First-principles data

r²SCAN predicts that SrCaAu2Ga2 (space group P-3m1, No. 164) (+0.75% strain applied along the [1-100] axis) has a lowest optical phonon at the zone centre (negative if imaginary) of 58.01 cm⁻¹.
HSE12 predicts that B11 TiAu (space group P4/nmm, No. 129) has a lowest optical phonon at the zone centre (negative if imaginary) of 108.5 cm⁻¹.
GGA-PBEsol predicts that Sr2FeO2Cl2 (space group I4/mmm, No. 139) has a lowest optical phonon at the zone centre (negative if imaginary) of 88.89 cm⁻¹.
GGA-PBEsol gives Cu2TlAlS4 (space group I-42m, No. 121) a lowest optical phonon at the zone centre (negative if imaginary) of 59.69 cm⁻¹.